First-principles data

an adlayer of AlF on Al-terminated Al3Ti(110), 1.4 nm² cell
functional: rev-vdW-DF2
remark: not checked against measurements
mean adsorption energy per adsorbate (negative if bound) (0.7 per nm²): -1.86 eV
mean adsorption energy per adsorbate (negative if bound) (2.1 per nm²): -1.91 eV
mean adsorption energy per adsorbate (negative if bound) (6.4 per nm²): -1.93 eV
mean adsorption energy per adsorbate (negative if bound) (8.6 per nm²): -1.93 eV

GaN (wurtzite), Zn content 12.5% and Mo content 4.17% of cation sites, stress-free, one quasi-random Ga40Zn6Mo2N48 cell
functional: r²SCAN+rVV10
remark: this method missed its lab check
optical permittivity perpendicular to c: 6.14
optical permittivity along c: 6.47

amorphous InGaZnO4, O atom (neighbours Ga at 1.88 Å (which has 4 O), Zn at 1.98 Å (4 O), Zn at 2.05 Å (3 O), In at 2.42 Å (5 O); 2.87 Å from the defect) at an O vacancy (charge +1; the missing O was bonded to 1 In and 3 Zn; nearest metals Zn at 1.9 Å, Zn at 2.1 Å, In at 2.1 Å, Zn at 2.5 Å and Ga at 3.3 Å)
functional: LAK on r²SCAN geometries
remark: a learned potential made the glass; it may ionize in a larger cell; this form is never the stable one in HSE06
net s spin on the atom (in its PAW sphere): 0.014 electrons
net p spin on the atom (in its PAW sphere): 0.045 electrons

the reaction CH3NCH2* → CH3NCH* + H* on Co(0001)
functional: RPBE//rev-vdW-DF2
remark: not checked against measurements
reaction energy (each species adsorbed separately): -0.37 eV

Ni3Si (Pm-3m), Cl on Si's site
functional: RPBE
remark: not checked against measurements
formation energy relative to that of Cl's most stable site (extreme Ni-rich limit, where a native defect costs no energy): 0.00 eV
formation energy relative to that of Cl's most stable site (extreme Si-rich limit, where a native defect costs no energy): 0.46 eV
formation energy relative to that of Cl's most stable site (chemical potentials midway between their two extremes): 0.00 eV

amorphous SiO2 slab bearing 4.1 OH per square nanometer of surface, band of the Si-O stretch of OH bonded to Si (mixed with the motion of the slab's own bonds; the higher in wavenumber of 2 such; one mode per cell) at the reacting site before the step O-H* + SiH2I2 → O-SiH2I* + HI, 1.5 nm² cell
functional: r²SCAN+rVV10
remark: not checked against measurements; one small patch, and a learned potential made the glass
infrared intensity (per cell, field normal to the surface): 59 km/mol

bare Mo(110), reaction MoO2Cl2 → MoO2Cl* + Cl* at a full inhibitor layer of 1,3-dimethylimidazol-2-ylidene (bound by IMe → C5H7N2* + ½ H2; 2.6 per nm²), 1.54 nm² cell
functional: rev-vdW-DF2//r²SCAN+rVV10
remark: not checked against measurements; an unconfirmed saddle; the inhibitors move aside, over an unknown barrier
transition-state energy (relative to the separated reactants): -1.30 eV
activation barrier (from the adsorbed state): 0.16 eV

transition state in the aqueous cleavage of the Si-O bond of Si(CH3)3-OSi(OH)3 (a cluster model of a silylated oxide or low-k film) by HCl, 3 further explicit waters, etchant at 1 mol/L, its parts already together, direct path with no adduct; at this point: Si-Cl forms, Si-O breaks and H transfer
functional: B3LYP-D4/C-PCM
Si-O distance (bond to the leaving group): 1.920 Å
magnitude of the imaginary frequency: 110 cm-1
Si-Cl distance (forming bond): 2.813 Å
angle between the forming bond and the bond to the leaving group: 179 degrees

Cu (Fm-3m), solute W on the (100) surface, unreconstructed, with the step along [011], on the vicinal (9 -1 1) surface with terraces 11.4 Å wide, one W per 7.6 Å of step, with W in place of a step-edge Cu atom
functional: PBEsol
height above the unrelaxed step edge: -0.03 Å
offset from the unrelaxed step edge towards the lower terrace: -0.10 Å
shortest W-Cu distance: 2.50 Å

a-SiBCN containing 8 at.% H (Si28B24N54C8H10 cell), reaction Si-C + H2 → Si-H + H-C of one molecule with one Si-C bond, at one 1.96 Å bond picked as typical, with the attacked Si bonded to 3 N and 1 C, and the leaving C to 1 B and 3 Si at angles of 80°, 108° and 134° to the bond
functional: r²SCAN+rVV10
remark: barely checked against measurements; the glass is a bond-switching model; other bonds change too; this glass's gap and easiest reactions may be those of defects; probably about 0.2 eV too low, to judge by coupled cluster on molecules
transition-state energy (relative to the free gas and the empty glass): 2.76 eV
activation barrier (from the molecule's lowest state beside the bond): 0.19 eV

amorphous Al2O3 with 7.2 OH per nm², tricarbonyl(cycloheptatriene)molybdenum adsorbed on a full inhibitor layer of (dimethylamino)trimethylsilane (bound by SiMe3(NMe2) + H* → SiC3H9* + C2H7N; 2.7 per nm²), 1.11 nm² cell
functional: transition-state theory on ωB97M-V//r²SCAN+rVV10
remark: not checked against measurements; one patch of a glass that a learned potential made; the slab has a lower form; with estimated vibrations
Arrhenius activation energy of molecular desorption (250 °C): 0.78 eV
log10 of the rate constant of molecular desorption in s⁻¹ (150 °C): 8.7
log10 of the rate constant of molecular desorption in s⁻¹ (250 °C): 10.5
log10 of the rate constant of molecular desorption in s⁻¹ (350 °C): 11.6

Hf adatom defect in free-standing monolayer MoTe2 (2H phase)
functional: r²SCAN+rVV10
remark: the same atoms are lower as another defect; not checked against measurements
formation energy when neutral (from hcp Hf): 4.53 eV

native oxide of molybdenum, modeled as amorphous MoO3 with 4.1 OH per nm², reaction aniline → NHPh* + H* (by N-H scission), 1.46 nm² cell
functional: rev-vdW-DF2//r²SCAN+rVV10
remark: r2SCAN+rVV10 missed its lab check on barriers; a spin crossing wasn't calculated; its electronic state is in doubt; one patch of a glass that a learned potential made; the path was followed in a higher electronic state
transition-state energy (relative to the separated reactants): 0.35 eV

Si DB with Si_2O backbonding near the interface of HfO2/SiO2/Si(001), 0.6 Å into the Si from interface 1, the upper (001) face of Si against SiO2
functional: r2SCAN
remark: one site in one model; the same calculation in HSE06 failed its lab check
effective correlation energy U (charge 0): 0.96 eV

cassiterite (SnO2), N incorporated on the O sublattice, in its lowest form at each charge
functional: HSE06
remark: not checked against measurements
change in formation energy at a hydrostatic volume change of -1.5% (charge -1, Fermi level at the valence band top): 69 meV
change in formation energy at a hydrostatic volume change of +1.5% (charge -1, Fermi level at the valence band top): -68 meV
change in formation energy at -2% biaxial strain in the (001) plane (charge -1, Fermi level at the valence band top): 116 meV
change in formation energy at +2% biaxial strain in the (001) plane (charge -1, Fermi level at the valence band top): -103 meV
change in formation energy at -1% strain under uniaxial stress along [100] (charge -1, Fermi level at the valence band top): 14 meV
change in formation energy at +1% strain under uniaxial stress along [100] (charge -1, Fermi level at the valence band top): -10 meV

sinoite (Si2N2O), Al incorporated on the Si sublattice neighboring a N-site vacancy, charge -1, spin 1/2, about C1 symmetry, nucleus: Si with 1 O at 1.65 Å and 2 N at 1.74 to 1.76 Å, with the most spin
functional: PBEsol on HSE06 geometries
net spin on the atom (in its Voronoi cell): 0.297 electrons